We ran PBE0-D3(BJ) on r²SCAN+rVV10 geometries on the reaction Ge-O + HBr → Ge-Br + H-O of one molecule with one Ge-O bond in amorphous phase of GeO2 (one site chosen for a low-lying TS, d(Ge–O) = 1.74 Å, ∠Ge–O–Ge = 131°, 4 O on the attacked Ge, 2 Ge on the leaving O) (remark: barely checked against measurements; a learned potential made the glass; probably about 0.2 eV too low, to judge by coupled cluster on molecules; the attacked bond doesn't fully break; a higher saddle may lie on the way) and found that its energy of the transition state with respect to the separated reactants (free molecule and glass) is 0.05 eV and its reaction barrier measured from the molecule's most stable state beside the bond is 0.21 eV.